Computed values

With rVV10, we obtain for orthorhombic SnPbCl₆ [#51] an energy of formation of -0.95 eV per atom.
With RPBE, we obtain for Li4CoCuIn2 [R3m] (remark: doubtful: it includes the strain energy of another functional's geometry) an energy of formation of -0.07 eV per atom.
With DFT (r2SCAN), we obtain for orthorhombic VNbN₂ [#25] an energy of formation of -1.27 eV per atom.
Calculations on IrPt2CuAl2 [P-4m2] with DFT (PBE) (remark: doubtful: it includes the strain energy of another functional's geometry) yield an energy of formation of -0.26 eV per atom.
With PBE+U, we obtain for monoclinic Mn₂K₃O₂F₇ [#15] an energy of formation of -2.54 eV per atom.
With DFT (LDA), we obtain for trigonal MoSeTe [#156] (P3m1-ordered, unlike-pair fraction 7%) an energy of formation of -0.41 eV per atom.
Calculations on orthorhombic Ga₆Co₂Ho₃ [#59] with DFT (PBE) yield an energy of formation of -0.46 eV per atom.
With DFT (PBE), we obtain for tetragonal CuCo₂ [#140] an energy of formation of 0.39 eV per atom.